[r2SCAN+rVV10] C10H7F2MnO2 [P-1, No. 2]: mean Mn Bader volume = 8.5 Å^3, mean H Bader volume = 6.2 Å^3, mean C Bader volume = 10.2 Å^3, mean O Bader volume = 19.3 Å^3, mean F Bader volume = 15.1 Å^3
[r2SCAN] BaLaPt2Zn2 [P-3m1, No. 164]: mean Ba Bader volume = 27.9 Å^3, mean La Bader volume = 20.9 Å^3, mean Pt Bader volume = 30.3 Å^3, mean Zn Bader volume = 18.2 Å^3
[r2SCAN] ScNi4Pt [F-43m, No. 216]: mean Sc Bader volume = 9.6 Å^3, mean Ni Bader volume = 11.6 Å^3, mean Pt Bader volume = 19.7 Å^3
[r2SCAN] NbFeRuIr [Pmmm]: mean Nb Bader volume = 11.9 Å^3, mean Fe Bader volume = 10.8 Å^3, mean Ru Bader volume = 16.0 Å^3, mean Ir Bader volume = 18.7 Å^3
[r2SCAN+rVV10] RbLaMgTe3 [Cmcm, No. 63]: mean Rb Bader volume = 30.4 Å^3, mean La Bader volume = 23.5 Å^3, mean Mg Bader volume = 7.3 Å^3, mean Te Bader volume = 55.2 Å^3
[r2SCAN] Gd2B5 [P2_1/c, No. 14]: mean Gd Bader volume = 18.6 Å^3, mean B Bader volume = 10.5 Å^3
[r2SCAN+U] BiMnIrO6 [P4_2nm, No. 102]: mean Bi Bader volume = 13.8 Å^3, mean Mn Bader volume = 8.3 Å^3, mean Ir Bader volume = 11.7 Å^3, mean O Bader volume = 12.1 Å^3
[r2SCAN+rVV10] NaScAt4 [P2/m, No. 10]: mean Na Bader volume = 9.9 Å^3, mean Sc Bader volume = 12.3 Å^3, mean At Bader volume = 53.2 Å^3
[r2SCAN+rVV10] SrLaAuSe3 [Pnma, No. 62]: mean Sr Bader volume = 19.6 Å^3, mean La Bader volume = 21.1 Å^3, mean Au Bader volume = 24.3 Å^3, mean Se Bader volume = 32.0 Å^3
[r2SCAN] ZrTiSn [P4/nmm]: mean Zr Bader volume = 17.8 Å^3, mean Ti Bader volume = 14.5 Å^3, mean Sn Bader volume = 31.0 Å^3
[r2SCAN+rVV10] BaSr2AsN [P4/mmm, No. 123]: mean Ba Bader volume = 27.4 Å^3, mean Sr Bader volume = 20.9 Å^3, mean As Bader volume = 50.8 Å^3, mean N Bader volume = 19.4 Å^3
[r2SCAN] KHPO3F [P2_1, No. 4]: mean K Bader volume = 20.0 Å^3, mean H Bader volume = 1.2 Å^3, mean P Bader volume = 3.0 Å^3, mean O Bader volume = 18.7 Å^3, mean F Bader volume = 16.1 Å^3
[r2SCAN+rVV10] Cs2Li2TiS4 [P42/mcm]: mean Cs Bader volume = 36.5 Å^3, mean Li Bader volume = 3.7 Å^3, mean Ti Bader volume = 9.9 Å^3, mean S Bader volume = 37.4 Å^3
[r2SCAN+rVV10] C32H30CoN2O10 [P-1]: mean N Bader volume = 13.7 Å^3, mean H Bader volume = 5.7 Å^3, mean Co Bader volume = 9.4 Å^3, mean C Bader volume = 9.7 Å^3, mean O Bader volume = 16.8 Å^3
[r2SCAN] LaMg2Al2 [I4/mmm, No. 139]: mean La Bader volume = 26.2 Å^3, mean Mg Bader volume = 8.5 Å^3, mean Al Bader volume = 39.0 Å^3
[r2SCAN+rVV10] Ba4NiRhZn2 [P-6m2, No. 187]: mean Ba Bader volume = 46.3 Å^3, mean Ni Bader volume = 25.1 Å^3, mean Rh Bader volume = 30.0 Å^3, mean Zn Bader volume = 22.1 Å^3
[r2SCAN+rVV10] Gd5Bi3 [Pnma]: mean Gd Bader volume = 23.2 Å^3, mean Bi Bader volume = 41.4 Å^3
[r2SCAN] La2YGaO [P4/mmm]: mean La Bader volume = 25.2 Å^3, mean Y Bader volume = 19.6 Å^3, mean Ga Bader volume = 36.7 Å^3, mean O Bader volume = 12.2 Å^3
[r2SCAN+rVV10] C26H24MnN6O2S2 [P-1, No. 2]: mean N Bader volume = 14.3 Å^3, mean H Bader volume = 6.0 Å^3, mean Mn Bader volume = 10.7 Å^3, mean C Bader volume = 9.9 Å^3, mean O Bader volume = 18.7 Å^3, mean S Bader volume = 28.8 Å^3
[r2SCAN+rVV10] AgGaGe2Se6 [Cc, No. 9]: mean Ag Bader volume = 24.1 Å^3, mean Ga Bader volume = 14.1 Å^3, mean Ge Bader volume = 15.1 Å^3, mean Se Bader volume = 32.3 Å^3
[r2SCAN+rVV10] K2CrS4 [Pnma, No. 62]: mean K Bader volume = 20.4 Å^3, mean Cr Bader volume = 9.7 Å^3, mean S Bader volume = 31.6 Å^3
[r2SCAN] MoPd12Au3 [P4/mmm, No. 123]: mean Mo Bader volume = 13.2 Å^3, mean Pd Bader volume = 15.1 Å^3, mean Au Bader volume = 17.3 Å^3
[r2SCAN] La2NbPt3Ge4 [P-4m2, No. 115]: mean La Bader volume = 21.3 Å^3, mean Nb Bader volume = 16.9 Å^3, mean Pt Bader volume = 23.7 Å^3, mean Ge Bader volume = 17.1 Å^3
[r2SCAN] La3Cu4Si4 [Immm, No. 71]: mean La Bader volume = 21.8 Å^3, mean Cu Bader volume = 16.3 Å^3, mean Si Bader volume = 20.7 Å^3
[r2SCAN+U+rVV10] C8H16Mn3N6O16 [P-1, No. 2]: mean Mn Bader volume = 10.8 Å^3, mean C Bader volume = 5.9 Å^3, mean O Bader volume = 17.2 Å^3, mean N Bader volume = 13.8 Å^3, mean H Bader volume = 1.7 Å^3
[r2SCAN] Ag6S2F [C2/m, No. 12]: mean Ag Bader volume = 17.1 Å^3, mean S Bader volume = 19.6 Å^3, mean F Bader volume = 11.8 Å^3
[r2SCAN] Ca2HgF6 [Immm, No. 71]: mean Ca Bader volume = 11.4 Å^3, mean Hg Bader volume = 17.1 Å^3, mean F Bader volume = 13.9 Å^3
[r2SCAN] La6RuAg5 [Cmmm, No. 65]: mean La Bader volume = 24.1 Å^3, mean Ru Bader volume = 29.6 Å^3, mean Ag Bader volume = 29.2 Å^3
[r2SCAN+rVV10] Cs6HI2Cl3 [C2/m]: mean Cs Bader volume = 41.9 Å^3, mean H Bader volume = 29.8 Å^3, mean I Bader volume = 60.2 Å^3, mean Cl Bader volume = 40.6 Å^3
[r2SCAN] SrRhIrB2 [I-4m2, No. 119]: mean Sr Bader volume = 18.6 Å^3, mean Rh Bader volume = 17.6 Å^3, mean Ir Bader volume = 20.5 Å^3, mean B Bader volume = 12.1 Å^3
[r2SCAN] Ba6Ag5Bi [Immm, No. 71]: mean Ba Bader volume = 30.4 Å^3, mean Ag Bader volume = 38.5 Å^3, mean Bi Bader volume = 48.9 Å^3
[r2SCAN] K2AgAuO4 [Amm2, No. 38]: mean K Bader volume = 20.0 Å^3, mean Ag Bader volume = 19.4 Å^3, mean Au Bader volume = 22.3 Å^3, mean O Bader volume = 16.5 Å^3